Computed values

HSE06 on r²SCAN geometries gives an O atom (bonded to 1 In, 1 Ga and 1 Zn; 3.60 Å from the defect) at an O vacancy (charge +2; the missing O was bonded to 1 In, 2 Ga and 1 Zn; nearest metals Ga at 2.3 Å, In at 2.4 Å, Ga at 2.5 Å, Ga at 2.8 Å and Zn at 2.9 Å) in InGaZnO4 in the amorphous state (remark: such values missed their lab check; a learned potential made the glass) a C_Q (e²qQ/h) of ¹⁷O of 4.88 MHz. r2SCAN gives an O atom (bonded to 2 In, 1 Ga and 1 Zn at 1.91 to 2.30 Å) in amorphous multicomponent oxide with In, Ga and Zn cations in a mole ratio of 2:1:2 (defect-free, melt-quenched sample 3) (remark: such values missed their lab check; a learned potential made the glass) a C_Q (e²qQ/h) of ¹⁷O of -1.92 MHz and a quadrupolar asymmetry of 0.82. HISS predicts that oxygen-site carbon (CO) in beta-Ga2O3 (O site surrounded by 3 Ga atoms averaging 1.91 Å away, m_tot(q = +3) = 1 μB, m_tot(q = +2) = 0 μB, q = +3 not in its ground-state configuration) (remark: it has rearranged away from the named sites; one charge is never the lowest (negative U)) has a mass-weighted atomic displacement between the relaxed +3 and +2 charge states of 2.99 amu^½ Å and a peak atomic displacement for the +3/+2 charge-state pair of 0.19 Å. r2SCAN gives P21/c ZrO2 with 3.12% of the cations replaced by Sr, charge-balanced by O vacancies at 1.56% site concentration (polar-phase (001) in-plane lattice, ε∥ = -2%, this phase in its lowest-energy epitaxial orientation, single quasirandom Zr31SrO63 supercell) (remark: not checked against measurements) a min(apc, bpc, cpc) of 4.976 Å, an intermediate pseudocubic lattice constant of 5.191 Å and a maximum pseudocubic lattice parameter of 5.407 Å. r²SCAN+rVV10 gives rutile-type TiO2 with 1 substitutional Pb on the Ti sublattice and 1 vacancy on the O sublattice per 8-formula-unit cell (most stable configuration found, cell and ions fully relaxed, Cm symmetry) (remark: not checked against measurements; the rutile cell is partly reconstructed) an average Pb–ligand bond length of 2.316 Å, a shortest bond distance involving lead of 2.199 Å, an ECN of Pb of 4.3, a max. Pb displacement from ideal site of 1.01 Å, an average Ti–ligand bond length of 1.925 Å and a shortest bond distance involving titanium of 1.737 Å. LAK on r²SCAN geometries predicts that an In atom (bonded to 6 O; 3.88 Å from the defect) at an O vacancy holding two H (charge 0; as two H on metals; the missing O was bonded to 2 In, 1 Ga and 1 Zn; nearest metals Ga at 2.0 Å, In at 2.4 Å, Zn at 2.4 Å, In at 2.5 Å and In at 3.2 Å) in amorphous multicomponent oxide with In, Ga and Zn cations in a mole ratio of 4:1:1 (remark: such values missed their lab check, which had only other elements; a learned potential made the glass) has a ¹¹⁵In NQCC (C_Q) of 134 MHz. optB88-vdW//rev-vdW-DF2 predicts that the reaction IrF* + H* → Ir* + HF* on Si-terminated IrSi(011) (axes b < a < c) (remark: this method puts whole depositions too far uphill) has a reaction energy with each species adsorbed separately of 0.59 eV. r²SCAN+rVV10 predicts that polar orthorhombic (Pca2_1) ZrO2, Y on 12.5% of cation sites, Ge on 6.25% of cation sites, compensating O vacancies on 3.12% of O sites (zero stress, single Zr26Y4Ge2O62 SQS, single domain, axis 1 ∥ long axis, axis 3 ∥ P (fluorite reference)) (remark: not checked against measurements; the polar phase is strongly distorted) has a stiffness tensor element c44 of 58 GPa, a stiffness tensor element c55 of 60 GPa and a stiffness tensor element c66 of 87 GPa. r2SCAN predicts that Li_i at the threading screw dislocation (b = c) in GaN (P6_3mc) (pure screw, b = [0001] along its own line, minimum-energy core found, single defect in a cell 10.4 Å long along the line) (remark: this method missed its lab check in Si) has a dislocation binding energy for a Fermi level 1.02 eV above the valence band maximum, positive if attractive of 1.01 eV and a dislocation binding energy for a Fermi level 2.25 eV above the valence band maximum, positive if attractive of 2.16 eV. HSE06 on r²SCAN geometries predicts that an O atom (neighbours Zn at 1.90 Å (which has 3 O), Zn at 2.08 Å (4 O), Zn at 2.14 Å (4 O), In at 2.21 Å (5 O); 2.59 Å from the defect) at an O vacancy holding two H (charge +1; as two H on metals; the missing O was bonded to 2 In and 2 Zn; nearest metals Zn at 1.8 Å, Zn at 2.4 Å, In at 2.5 Å, In at 2.6 Å and Zn at 2.7 Å) in amorphous InZnO_x (In/Zn = 1/3) (remark: a learned potential made the glass; the structure isn't a minimum in HSE06; this form is never the stable one in HSE06) has a ¹⁷O isotropic hyperfine coupling constant of -4.4 MHz, a ¹⁷O hyperfine principal value (smallest in magnitude) of 8.4 MHz, a principal ¹⁷O hyperfine coupling constant of intermediate magnitude of 8.9 MHz and a ¹⁷O hyperfine principal value (largest in magnitude) of -30.6 MHz. r²SCAN+rVV10 predicts that Ag_3 cluster on the clean AlN(10-10) surface (unreacted adsorbed state) (remark: this method missed its lab check; the heaped form may be barely stable, or a saddle) has an energy of the heaped or upright form less the flat-lying form of 0.89 eV. r²SCAN+rVV10 gives the reaction RuO4 → RuO3* + O* at a full inhibitor layer of 3-hexyne (bound by hexyne → C6H9* + ½ H2; 2.7 per nm²) on Cu(111) (clean surface) (lateral cell area: 1.48 nm²) (remark: the inhibitors move aside, over an unknown barrier) a r‡(Ru–O) for the reacting atoms of 2.53 Å, a r‡(Ru–Cu) for the reacting atoms of 2.58 Å and a r‡(O–Cu) for the reacting atoms of 1.92 Å.